Simulation summary

| compound | symmetry | method | E_f [eV/atom] |
|---|---|---|---|
| ScSbS2 | P1 | HSE | -1.35 |